Crystal & Space group & System & Functional & Work function Φ [eV] \\
\hline
NbNiGe (100) & Pnma & 6.2 Å thick layer & DFT-LDA & 4.7 \\
Co$_4$Ni$_5$ (100) & I4/mmm & 7.4 Å thick layer & SOGGA & 4.5 \\
Mg3PtGa3Ge2 & P-62m & (10-10) surface, 17.5 Å film & r2SCAN+D3(BJ) & 3.9 \\
La$_3$AuGa$_2$ (110) & P4/mmm & 7.9 Å thick layer & r2SCAN meta-GGA & 3.1 \\